Simulation summary

With DFT (r2SCAN), we obtain for A15 Nb3Sb a formation energy from the elements of -0.36 eV/atom.
Calculations on Ho4OsTe (space group Pnma) with r²SCAN+rVV10 yield a formation energy from the elements of -0.73 eV/atom.
With r²SCAN+U, we obtain for CoSb2O6 (space group P-31m) a formation energy from the elements of -1.55 eV/atom.
Calculations on AgHf7O16 (space group P1) with PBE0 yield a formation energy from the elements of -3.06 eV/atom.
Calculations on Zn15Ge16BiP32 (space group I-4) with DFT (r2SCAN) yield a formation energy from the elements of -0.23 eV/atom.
Calculations on Ag40InSb7S32 (space group Cm) with r²SCANh yield a formation energy from the elements of -0.21 eV/atom.
Calculations on In2SbP (space group I-42d) with HSE06+D3 yield a formation energy from the elements of -0.19 eV/atom.
Calculations on ScTiN2 (space group R-3m) with DFT (r2SCAN) yield a formation energy from the elements of -2.06 eV/atom.
With HSEsol, we obtain for Cu2InAlTe4 (space group I-4) a formation energy from the elements of -0.44 eV/atom.
Calculations on ZrIr7 (space group Fm-3m) with DFT (r2SCAN) yield a formation energy from the elements of -0.39 eV/atom.
Calculations on Ta4Nb4C3 (space group P3m1) (no spin) with DFT (r2SCAN) yield a formation energy from the elements of -0.41 eV/atom.
Experiment gives Mg3N2 (Ia-3) a formation enthalpy of -461.08 kJ/mol, or -0.95575 eV/atom (298 K). Calculations on anti-B-sesquioxide-type Mg3N2 with DFT (r2SCAN) yield a formation energy from the elements of -0.83 eV/atom.
With DFT (r2SCAN), we obtain for MnIn24Si23O72 (space group P312) a formation energy from the elements of -2.35 eV/atom.
With DFT (r2SCAN), we obtain for Sm3Ni3Sb4 (space group I-43d) a formation energy from the elements of -0.89 eV/atom.
Calculations on TlCaI3 (space group Cmcm) with DFT (r2SCAN) yield a formation energy from the elements of -1.43 eV/atom.
Calculations on Ga11Si36C36BiN12 (space group Cm) with DFT (r2SCAN) yield a formation energy from the elements of -0.34 eV/atom.